Calculated properties

r²SCAN run on monoclinic Se5 Si1 V2 (P21/m, monoclinic) finished: largest atom-resolved magnetic moment = 1.85 μ_B, saturation magnetic polarisation J_s = 0.26 T, ferromagnetic stabilization energy relative to the lowest competing magnetic order = 1 meV per magnetic atom
r2SCAN+U run on Fe3Ta2Mo2O12 (P1) finished: largest atom-resolved magnetic moment = 3.94 μ_B, saturation magnetic polarisation J_s = 0.42 T, ferromagnetic stabilization energy relative to the lowest competing magnetic order = -151 meV per magnetic atom
r²SCAN run on Fe4Rh3Pd (P4/mmm) (remark: the magnetic order is undecided) finished: largest atom-resolved magnetic moment = 3.43 μ_B, saturation magnetic polarisation J_s = 1.80 T, spin polarization ratio at the Fermi energy (absolute value) = 82 %, ferromagnetic stabilization energy relative to the lowest competing magnetic order = 0.0 meV per magnetic atom
HSE run on triclinic Ir1 Ni2 O5 (P-1, triclinic) finished: largest atom-resolved magnetic moment = 1.66 μ_B, saturation magnetic polarisation J_s = 0.00 T
r2SCAN+U run on tetragonal Na1 O8 V4 (P41, tetragonal) finished: largest atom-resolved magnetic moment = 1.41 μ_B, saturation magnetic polarisation J_s = 0.40 T, ferromagnetic stabilization energy relative to the lowest competing magnetic order = 5 meV per magnetic atom
HSE run on orthorhombic Cu1 Mg2 Ni1 O4 (Imma, orthorhombic) finished: largest atom-resolved magnetic moment = 1.71 μ_B, saturation magnetic polarisation J_s = 0.47 T, ferromagnetic stabilization energy relative to the lowest competing magnetic order = 2 meV per magnetic atom
HSE run on rhombohedral La1 Li1 O6 Tc2 (R3, rhombohedral) finished: largest atom-resolved magnetic moment = 1.60 μ_B, saturation magnetic polarisation J_s = 0.00 T, ferromagnetic stabilization energy relative to the lowest competing magnetic order = -238 meV per magnetic atom
r²SCAN run on monoclinic N5 U3 (P21/c, monoclinic) finished: largest atom-resolved magnetic moment = 0.94 μ_B, ferromagnetic stabilization energy relative to the lowest competing magnetic order = 5 meV per magnetic atom